Computed values

- copper iron indium selenide (CuFe$_2$InSe$_4$) [No. 121]: derived from Berry phases for the Born charges (r²SCAN+U) ⟨Z*⟩(In) 2.71 e